Computed values

Task: estimate the PBEsol on rescaled r²SCAN geometries result for (111) cleavage through a layer of substitutional Mg on Si sites in Si in Fd-3m (1.95 Mg per nm² or 1 per 4 primitive cells of the plane, neutral cell, cut between atomic planes 2.36 Å apart) (remark: not checked against measurements; may depend on the slab's thickness; less certain, as the guest may lift the face's reconstruction).
Answer: change in relaxed work of separation per Mg atom (bulk-to-surface segregation energy, negative if embrittling) -2.36 eV, relative shift of the relaxed separation work from the pure-crystal value -26.1 % and relaxed cleavage energy (sum over both faces) 2.10 J/m²